Computed values

amorphous Ga-Zn oxide (Ga:Zn = 1:5), metal with a share of the trapped electrons at an O vacancy holding one H (charge -1; with two electrons trapped on metals); LAK ΔSCF on r²SCAN geometries (remark: not checked against measurements; a learned potential made the glass; without the cell's charged background, about 0.2 eV higher per unit of positive charge; some sites may ionize in a larger cell; most sites are probably less stable than at charge +1); core-level Ga 2p binding-energy shift (relative to its element's mean in the defect-free film, mean over 14 sites where that is Ga) -0.53 eV; core-level Ga 2p binding-energy shift (relative to its element's mean in the defect-free film, lowest of 14 sites where that is Ga) -0.89 eV; core-level Ga 2p binding-energy shift (relative to its element's mean in the defect-free film, highest of 14 sites where that is Ga) -0.13 eV
bare cubic TaN(100), distorted, surface Ta atom (bonded to 5 N, and to N of the adsorbate; 0.3 Å below the adsorbate-free surface's top heavy atom) beside intact adsorbed NO, coverage 0.65 per nm²; r²SCAN ΔSCF on r²SCAN+rVV10 geometries (remark: its lab check passed, but had no case like this; the thin slab distorts; the surface is metastable, as it has a lower form; the slab is probably too thin, so it may be 0.4 eV off; a bond of the surface opens); core-level Ta 4f7/2 binding-energy shift (relative to the substrate's own line) 0.20 eV; initial-state part of the Ta 4f7/2 shift (relative to the substrate's own line) -0.24 eV; final-state (screening) part of the Ta 4f7/2 shift (relative to the substrate's own line) 0.44 eV
InSb, Li_In center; r²SCAN+rVV10; Bader charge of the Li atom (defect charge -2) 0.84 e
single Ta atom adsorbed on Al(110); PBEsol (remark: the same calculation in r2SCAN+rVV10 missed its lab check on metal adatoms; the adatom is metastable, as it's lower once it enters or rearranges the surface); adsorption energy from the free atom (negative if bound) -6.895 eV
arsenic vacancy (V_As) close to the interface of gallium-terminated GaAs(001) with Al2O3, 4.7 Å into the GaAs from interface 1, the upper cation-terminated (001) face of GaAs against Al2O3, site bonded to 4 Ga; r2SCAN (remark: one site in one model; the defect moves or rebonds away from this site; the same calculation in HSE06 missed its lab check); effective correlation energy U (charge -1) 0.29 eV; effective correlation energy U (charge -2) -0.14 eV; effective correlation energy U (charge -3) 1.10 eV
bare Ta(110), surface Ta atom (bonded to 10 Ta, and to 3 C and Ru of the adsorbate; 0.1 Å above the adsorbate-free surface's top heavy atom) beside reacted Ru(EtCp)2 (split into C14H17Ru (on Ta) and H (on Ta)), coverage 0.81 per nm²; r²SCAN ΔSCF on r²SCAN+rVV10 geometries (remark: its lab check passed, but had no case like this; other products may be lower); core-level Ta 4f7/2 binding energy (from the Fermi level, calibrated to one measured line) 22.25 eV; core-level Ta 4f7/2 binding-energy shift (relative to the substrate's own line) 0.68 eV; initial-state part of the Ta 4f7/2 shift (relative to the substrate's own line) 0.70 eV; final-state (screening) part of the Ta 4f7/2 shift (relative to the substrate's own line) -0.02 eV
gas-phase dissociation CoCp(NMe3) → Co(NMe3) + Cp; B2GP-PLYP-D3(BJ)//ωB97X-D3(BJ) (remark: not checked against measurements); bond dissociation energy at 0 K 3.89 eV
Ti(OiPr)4 adsorbed on hydroxylated rutile SnO2(110), with 4.7 terminal OH and 4.7 bridging OH per nm², coverage 0.58 per nm², reacted: TiC12H29O4 (with H from the surface, on O); RPBE-D3//r²SCAN+rVV10 (remark: not checked against measurements; depends on the slab's thickness; other products may be lower); reactive adsorption energy from the gas (negative if exothermic) -1.47 eV
MgO, Sc_Mg-V_O, ground-state structure at each charge state q; HSE06 (remark: the pair may not be bound; the supercell may bias an open shell's anisotropy; not checked against measurements); slope of the formation energy with tensile biaxial strain in the (001) plane (charge +2, Fermi level at the valence band top, minimum over orientations) -125 meV/%; slope of the formation energy with tensile biaxial strain in the (001) plane (charge +2, Fermi level at the valence band top, maximum over orientations) -116 meV/%; slope of the formation energy with tensile strain under uniaxial stress along [110] (charge +2, Fermi level at the valence band top, minimum over orientations) -60 meV/%; slope of the formation energy with tensile strain under uniaxial stress along [110] (charge +2, Fermi level at the valence band top, maximum over orientations) -56 meV/%
amorphous In-Ga-Zn oxide (In:Ga:Zn = 3:1:2), O atom (bonded to 2 In and 2 Ga; 3.27 Å from the defect) at an O vacancy (charge +2; the missing O was bonded to 1 In, 2 Ga and 1 Zn; nearest metals Zn at 2.2 Å, Ga at 2.3 Å, Ga at 2.4 Å, In at 2.5 Å and Zn at 3.4 Å); HSE06 on r²SCAN geometries (remark: such values missed their lab check; a learned potential made the glass); quadrupole coupling C_Q of ¹⁷O 3.22 MHz
adsorbed CH3CH(CH3)OH → adsorbed CH3C(CH3)OH + adsorbed H on Ru(0001) bearing 3.1 Me-amd ligands per nm², 1.59 nm² cell, Me-amd: N,N'-dimethylacetamidinate; harmonic transition-state theory on RPBE//rev-vdW-DF2 (remark: the barrier may be too high, as the path starts above the reactants' lowest state; may be too fast, as any rise to the separated fragments isn't counted; the reactant is unbound in this method, so this means little); log10 of the forward rate constant in s⁻¹ (200 °C) -24.6; log10 of the forward rate constant in s⁻¹ (300 °C) -18.5; log10 of the forward rate constant in s⁻¹ (400 °C) -14.1
PtSSe (Se-Pt-S from the top) on SnS2 in the AbC BcA stacking, stacking listed bottom to top, anions in uppercase, layers strained to a common in-plane lattice constant; LDA (remark: not checked against measurements); energy relative to AbC AbC stacking 20.05 meV per unit cell; interlayer spacing between the facing atomic planes 2.719 Å; electrostatic potential step (vacuum above minus below) 628.6 mV; interlayer shear mode of rigid layers 20.2 cm-1; interlayer breathing mode of rigid layers 35.8 cm-1
SiH2(NHtBu)2 adsorbed on chlorinated rutile TiO2(110), with 2.6 terminal Cl and 2.6 bridging Cl per nm², coverage 0.44 per nm², reacted: its Si on 1 O, rearranged, and in the adsorbate 1 Si-H bond opened and 1 N-H bond formed; rev-vdW-DF2//r²SCAN+rVV10 (remark: not checked against measurements; depends on the slab's thickness; other products may be lower); reactive adsorption energy from the gas (negative if exothermic) -3.02 eV
hexagonal BN, Si_B-V_B, at the measured lattice, charge 0, atom: Si with 3 N at 1.78 to 1.85 Å and 1 B at 2.00 Å, part of the defect; r2SCAN; Bader charge of Si (ground state) 2.53 e
MgZn7Se8 (F-43m), Sb on Zn's site, an ordered alloy, on the 4b site with 4 Se neighbours at a mean 2.47 Å, with the pure elements as reservoirs; HSE06 (remark: not checked against measurements); formation energy with Fermi level in mid gap 2.86 eV; most stable charge with Fermi level in mid gap 1 e; formation energy with Fermi level at valence band top (charge +2) 1.25 eV; formation energy with Fermi level at valence band top (charge +1) 1.61 eV; formation energy with Fermi level at valence band top (charge 0) 3.58 eV; formation energy with Fermi level at valence band top (charge -1) 6.02 eV
dissociation of adsorbed SiH2I2 into SiHI2* and H* on the Ru/Si-terminated (110) surface of CsCl-type RuSi at an I precoverage of 5.1 nm⁻², slab area 0.97 × 10⁻¹⁴ cm² per cell; optB88-vdW//rev-vdW-DF2 (remark: the same calculation in rev-vdW-DF2 missed its lab check on clean surfaces' barriers; it binds differently on the clean surface; the clean surface's value is doubtful); energy of the transition state less that on the clean surface, both relative to the gas 1.60 eV